Calculated properties

Within MS0, Ag3Al (space group P63/mmc) is found to have a formation energy from the elements of -0.15 eV atom⁻¹. Within PET-MAD-S 1.6 (machine-learned potential), BaZrN2 (space group P4/nmm) is found to have a formation energy from the elements of -1.59 eV atom⁻¹. NbPdGe (space group I4mm) was studied in AM05, where its formation energy from the elements equals -0.33 eV atom⁻¹. TaNbSi2P2 (space group P4mm) was studied in PET-OMAD-S (machine-learned potential), where its formation energy from the elements equals -0.76 eV atom⁻¹. Within HSE06, HfTiIr6 (space group Fm-3m) is found to have a formation energy from the elements of -0.88 eV atom⁻¹. Within HSE06, KBa2SbO (space group P4/mmm) is found to have a formation energy from the elements of -1.60 eV atom⁻¹. Within WC, Ba8Sb3As (space group Amm2) (remark: doubtful: it includes the strain energy of another functional's geometry) is found to have a formation energy from the elements of -0.96 eV atom⁻¹. Within LDA, Mg2CdSc6Zn3 (space group Cmmm) (remark: doubtful: it includes the strain energy of another functional's geometry) is found to have a formation energy from the elements of -0.26 eV atom⁻¹.